Calculated properties

With r²SCAN on r²SCAN+rVV10 geometries, we obtain for the adsorbed product of the step O-Hf(OEt)3* → O-HfH(OEt)2* + MeCH=O (earlier: Hf(OEt)4 monomer binds at O-H and loses OEt as EtOH) on silanol-terminated SiO2 (α-cristobalite, (101) face) with 4.9 single ≡Si–OH sites per nm² (coverage 0.61 per nm²) (remark: the product may have lower forms) a vacuum level (VL) shift due to the adsorbate, referenced to the adsorbate-free surface of -0.24 eV.